DFT results

Task: estimate the r²SCAN result for Li₃Ti₃Ir₃SnSi₂ [Imm2, No. 44] (+2.25% equibiaxial strain in (100)).
Answer: total energy per atom referenced to zero strain 14.45 meV atom⁻¹ and mean in-plane normal stress in the tension-positive convention 7.034 GPa

Task: estimate the PET-OMat-S (machine-learned potential) result for C54-titanium disilicide (+1.6% equibiaxial strain in (100)).
Answer: total energy per atom referenced to zero strain 7.360 meV atom⁻¹ and mean in-plane normal stress in the tension-positive convention 5.052 GPa

Q: What does GGA-PBEsol give for Ga₂Al₃P₄As [Imm2, No. 44] (+2.4% biaxial strain in (010), no Poisson relaxation)?
A: The total energy per atom referenced to zero strain is 14.33 meV atom⁻¹ and the mean in-plane normal stress in the tension-positive convention is 4.380 GPa.

Q: What does r2SCAN+D3(BJ) give for TeS₂ (tellurium disulfide) [R-3m, No. 166] (-3% equibiaxial strain in (0001))?
A: The total energy per atom referenced to zero strain is 17.43 meV atom⁻¹ and the mean in-plane normal stress in the tension-positive convention is -3.941 GPa.

Task: estimate the SevenNet-l3i5 (machine-learned potential) result for Ti₂SiC [P4/mmm, No. 123] (+1% uniaxial strain parallel to [100]).
Answer: total energy per atom referenced to zero strain 0.549 meV atom⁻¹ and uniaxial stress (+ tensile, − compressive) 1.299 GPa

Task: estimate the r²SCAN result for Rb₂Li₂ThO₄ [C2/m, No. 12] (+0.75% equibiaxial strain in (010)).
Answer: total energy per atom referenced to zero strain 0.724 meV atom⁻¹ and mean in-plane normal stress in the tension-positive convention 0.940 GPa

Task: estimate the GGA-PBEsol result for CdSbP [C2, No. 5] (+0.5% uniaxial strain parallel to [100]).
Answer: total energy per atom referenced to zero strain 0.105 meV atom⁻¹ and uniaxial stress (+ tensile, − compressive) 0.259 GPa

Q: What does r2SCAN+SOC give for Sn₃Pb₃S₂Se₄ [C2, No. 5] (-0.5% equibiaxial strain in (010))?
A: The total energy per atom referenced to zero strain is 0.381 meV atom⁻¹ and the mean in-plane normal stress in the tension-positive convention is -0.460 GPa.

Q: What does GGA-PBEsol give for HgZn₄SSe₄ [R3m, No. 160] (-0.5% equibiaxial strain in (10-10))?
A: The total energy per atom referenced to zero strain is 0.386 meV atom⁻¹ and the mean in-plane normal stress in the tension-positive convention is -0.541 GPa.

Task: estimate the GFN1-xTB (tight binding) result for WZrS₂Se₂ [P3m1, No. 156] (+1.6% biaxial strain in (0001), no Poisson relaxation) (remark: doubtful: it relaxed to a cell whose proportions differ from the given one's by over 8%).
Answer: total energy per atom referenced to zero strain 5.793 meV atom⁻¹ and mean in-plane normal stress in the tension-positive convention 2.792 GPa

Q: What does r2SCAN+D3(BJ)-ATM give for CsNaPdH₂ [I4mm, No. 107] (+1.5% equibiaxial strain in (001))?
A: The total energy per atom referenced to zero strain is 1.193 meV atom⁻¹ and the mean in-plane normal stress in the tension-positive convention is 0.569 GPa.

Q: What does r²SCAN give for NaCl-type magnesium selenide (+3.6% strain along the [001] axis, no transverse cell relaxation)?
A: The total energy per atom referenced to zero strain is 8.965 meV atom⁻¹ and the uniaxial stress (+ tensile, − compressive) is 3.624 GPa.

Q: What does PET-OMat-S (machine-learned potential) give for CsCl-type rhodium aluminide (-1% equibiaxial strain in (111))?
A: The total energy per atom referenced to zero strain is 3.113 meV atom⁻¹ and the mean in-plane normal stress in the tension-positive convention is -3.761 GPa.

Q: What does PET-OMAD-S (machine-learned potential) give for GeSi₃ [P3m1, No. 156] (-2.4% equibiaxial strain in (0001))?
A: The total energy per atom referenced to zero strain is 14.75 meV atom⁻¹ and the mean in-plane normal stress in the tension-positive convention is -5.005 GPa.

Task: estimate the N12 result for TiSi₄TaC₆ [P3m1, No. 156] (-1.2% equibiaxial strain in (10-10)).
Answer: total energy per atom referenced to zero strain 4.732 meV atom⁻¹ and mean in-plane normal stress in the tension-positive convention -5.731 GPa

Task: estimate the PET-OMat-S (machine-learned potential) result for SrCoF₆ [R-3m, No. 166] (+1.5% uniaxial strain parallel to [1-100]).
Answer: total energy per atom referenced to zero strain 0.224 meV atom⁻¹ and uniaxial stress (+ tensile, − compressive) 0.330 GPa